Within r2SCAN, the orthorhombic Ru2WV3 (010) surface [Cmmm] (slab thickness = 6.4 Å) is found to have a calculated band gap of 0.0 eV.
triclinic Zn4SiGe3O12 [P-1] was studied in GW (G₀W₀@r2SCAN), where its calculated band gap equals 4.6 eV.
Within HSE06, the hexagonal GaCuLa (10-10) surface [P-62m] (slab thickness = 12.2 Å) is found to have a calculated band gap of 0.0 eV.
Ti2Ru6B [Fm-3m] was studied in PBEsol+SOC, where its calculated band gap equals 0.0 eV.
Within LDA, a free-standing 2D crystal of monoclinic VMoS3Se [Pm] (2 ML) is found to have a calculated band gap of 0.0 eV.
the tetragonal Ni2RhFe (100) surface [I4/mmm] (slab thickness = 7.1 Å) was studied in PBEsol, where its calculated band gap equals 0.0 eV.
the rhombohedral Mg2SeTe (11-20) surface [R-3m] (slab thickness = 6.0 Å) was studied in HSE06, where its calculated band gap equals 0.6 eV.
Within HSEsol, tetragonal Ni2Ta3 [I4/mmm] is found to have a calculated band gap of 0.0 eV.